Computed values

When V_N + O near the SiO₂/GaN(11̄00) interface (0.5 Å from interface 1 on the GaN side) is calculated with DFT-HSE06 (remark: one site in one model; the defect moves or rebonds away from this site; includes a wider rearrangement of the stack; not checked against measurements), the binding energy (positive if bound) relative to a free O atom (Fermi level at the VBM of GaN) is 3.85 eV and the binding energy (positive if bound) relative to a free O atom (Fermi level at mid-gap of GaN) is 7.06 eV. When a Ga dangling bond (backed by two As and one O) with added O near the interface of Al2O3 on cation-terminated In0.5Ga0.5As(001) (0.4 Å from interface 1 into the In₀.₅Ga₀.₅As, whose upper (001) face is cation-terminated and abuts Al₂O₃) is calculated with HISS (remark: one site in one model; the site was built around H, so may be tight; a lower structure may be missing; the passivant also bonds to other atoms; not checked against measurements), the binding energy (positive if bound) relative to a free O atom (charge +1 before and after) is 4.62 eV, the binding energy (positive if bound) relative to a free O atom (charge 0 before and after) is 4.24 eV, the binding energy (positive if bound) relative to a free O atom (Fermi level at the VBM of In0.5Ga0.5As) is 4.62 eV and the binding energy (positive if bound) relative to a free O atom (Fermi level at mid-gap of In0.5Ga0.5As) is 4.62 eV. When O added to a Si dangling bond backed by two C and one N, near the interface between nitrided SiO₂ and the (112̄0) face of 4H-SiC (d = 0.7 Å into 4H-SiC from interface 2) is calculated with DFT-r2SCAN (remark: one site in one model; the site was built around H, so may be tight; a lower structure may be missing; the passivant also bonds to other atoms; not checked against measurements), the binding energy (positive if bound) relative to a free O atom (charge +1 before and after) is 2.84 eV.